r²SCAN+rVV10 gives NiZnAsBr (space group P2_1/m) a formation energy per atom of -0.51 eV atom⁻¹.

r2SCAN predicts that the (0001) facet of MnGeTe3 (space group R-3) has a vacuum work function of 5.13 eV.